[r²SCAN with spin–orbit coupling] triclinic Tl2SiS3 (P-1), hole transport: thermoelectric power (TEP) at room temperature with doping of 1e+18 per cubic centimetre = 603 uV/K, thermoelectric power (TEP) at room temperature with doping of 1e+19 per cubic centimetre = 405 uV/K, thermoelectric power (TEP) at room temperature with doping of 1e+20 per cubic centimetre = 214 uV/K, thermoelectric power (TEP) at room temperature with doping of 1e+21 per cubic centimetre = 60 uV/K
[HSE06 with spin–orbit coupling] NaCd4P3 (R-3m), electrons: thermoelectric power (TEP) at room temperature with doping of 1e+18 per cubic centimetre = -196 uV/K, thermoelectric power (TEP) at room temperature with doping of 1e+19 per cubic centimetre = -69 uV/K, thermoelectric power (TEP) at room temperature with doping of 1e+20 per cubic centimetre = -27 uV/K
[HSE06 with spin–orbit coupling] monoclinic lanthanum(III) tungstate (C2/c), hole transport (remark: The holes are so heavy that they may hop rather than move in bands, which the calculation assumes): thermoelectric power (TEP) at room temperature with doping of 1e+18 per cubic centimetre = 720 uV/K, thermoelectric power (TEP) at room temperature with doping of 1e+19 per cubic centimetre = 522 uV/K, thermoelectric power (TEP) at room temperature with doping of 1e+20 per cubic centimetre = 324 uV/K, thermoelectric power (TEP) at room temperature with doping of 1e+21 per cubic centimetre = 133 uV/K
[r²SCAN with spin–orbit coupling] orthorhombic LiY(CN2)2 (Pbcn), conduction electrons: thermoelectric power (TEP) at room temperature with doping of 1e+18 per cubic centimetre = -642 uV/K, thermoelectric power (TEP) at room temperature with doping of 1e+19 per cubic centimetre = -445 uV/K, thermoelectric power (TEP) at room temperature with doping of 1e+20 per cubic centimetre = -256 uV/K, thermoelectric power (TEP) at room temperature with doping of 1e+21 per cubic centimetre = -113 uV/K
[HSE06 with spin–orbit coupling] cubic strontium oxide (Pm-3m), hole transport: thermoelectric power (TEP) at room temperature with doping of 1e+18 per cubic centimetre = 646 uV/K, thermoelectric power (TEP) at room temperature with doping of 1e+19 per cubic centimetre = 449 uV/K, thermoelectric power (TEP) at room temperature with doping of 1e+20 per cubic centimetre = 259 uV/K, thermoelectric power (TEP) at room temperature with doping of 1e+21 per cubic centimetre = 111 uV/K
[r²SCAN with spin–orbit coupling] tetragonal Mg2ZnN2 (I4/mmm), hole transport (remark: The undoped crystal's own electrons and holes change the coefficient by 10 μV/K or more up to 10¹⁸ per cm³ at 600 K and up to 10¹⁹ at 900 K, and the second set's often at heavier doping and lower temperature too. Those values, of which some even have their sign reversed, hang on the gap, and on giving electrons and holes the same relaxation time. r2SCAN usually makes a gap too narrow. HSE06 gives these bands a gap of 1.33 eV): thermoelectric power (TEP) at room temperature with doping of 1e+18 per cubic centimetre = 686 uV/K, thermoelectric power (TEP) at room temperature with doping of 1e+19 per cubic centimetre = 488 uV/K, thermoelectric power (TEP) at room temperature with doping of 1e+20 per cubic centimetre = 291 uV/K, thermoelectric power (TEP) at room temperature with doping of 1e+21 per cubic centimetre = 113 uV/K
[HSE06 with spin–orbit coupling] monoclinic CaTiSi2O7 (C2), hole transport: thermoelectric power (TEP) at room temperature with doping of 1e+18 per cubic centimetre = 661 uV/K, thermoelectric power (TEP) at room temperature with doping of 1e+19 per cubic centimetre = 464 uV/K, thermoelectric power (TEP) at room temperature with doping of 1e+20 per cubic centimetre = 272 uV/K, thermoelectric power (TEP) at room temperature with doping of 1e+21 per cubic centimetre = 120 uV/K
[r²SCAN with spin–orbit coupling] orthorhombic BiSbO3 (Pnnm), hole transport: thermoelectric power (TEP) at room temperature with doping of 1e+18 per cubic centimetre = 694 uV/K, thermoelectric power (TEP) at room temperature with doping of 1e+19 per cubic centimetre = 496 uV/K, thermoelectric power (TEP) at room temperature with doping of 1e+20 per cubic centimetre = 300 uV/K, thermoelectric power (TEP) at room temperature with doping of 1e+21 per cubic centimetre = 126 uV/K
[HSE06 with spin–orbit coupling] trigonal Sr3Sc2TeO9 (P-3m1), conduction electrons: thermoelectric power (TEP) at room temperature with doping of 1e+18 per cubic centimetre = -446 uV/K, thermoelectric power (TEP) at room temperature with doping of 1e+19 per cubic centimetre = -253 uV/K, thermoelectric power (TEP) at room temperature with doping of 1e+20 per cubic centimetre = -106 uV/K, thermoelectric power (TEP) at room temperature with doping of 1e+21 per cubic centimetre = -90 uV/K
[r²SCAN with spin–orbit coupling] cubic TiRuRhAl (F-43m), conduction electrons (remark: The undoped crystal's own electrons and holes change the coefficient by 10 μV/K or more up to 10¹⁹ per cm³ at 300 K, up to 10²⁰ at 600 K and up to 10²¹ at 900 K, and the second set's often at heavier doping and lower temperature too. Those values hang on the gap, and on giving electrons and holes the same relaxation time. HSE06 gives these bands a gap of 0.45 eV): thermoelectric power (TEP) at room temperature with doping of 1e+18 per cubic centimetre = -59 uV/K, thermoelectric power (TEP) at room temperature with doping of 1e+19 per cubic centimetre = -156 uV/K, thermoelectric power (TEP) at room temperature with doping of 1e+20 per cubic centimetre = -216 uV/K, thermoelectric power (TEP) at room temperature with doping of 1e+21 per cubic centimetre = -55 uV/K
[HSE06 with spin–orbit coupling] orthorhombic MgTiN2 (Pnma), hole transport: thermoelectric power (TEP) at room temperature with doping of 1e+18 per cubic centimetre = 395 uV/K, thermoelectric power (TEP) at room temperature with doping of 1e+19 per cubic centimetre = 205 uV/K, thermoelectric power (TEP) at room temperature with doping of 1e+20 per cubic centimetre = 66 uV/K
[r²SCAN with spin–orbit coupling] orthorhombic TlAgSe (Pnma), hole transport (remark: The undoped crystal's own electrons and holes change the coefficient by 10 μV/K or more up to 10¹⁸ per cm³ at 600 K and up to 10¹⁹ at 900 K, and the second set's often at heavier doping and lower temperature too. Those values, of which some even have their sign reversed, hang on the gap, and on giving electrons and holes the same relaxation time. r2SCAN usually makes a gap too narrow. HSE06 gives these bands a gap of 0.99 eV): thermoelectric power (TEP) at room temperature with doping of 1e+18 per cubic centimetre = 544 uV/K, thermoelectric power (TEP) at room temperature with doping of 1e+19 per cubic centimetre = 350 uV/K, thermoelectric power (TEP) at room temperature with doping of 1e+20 per cubic centimetre = 181 uV/K, thermoelectric power (TEP) at room temperature with doping of 1e+21 per cubic centimetre = 70 uV/K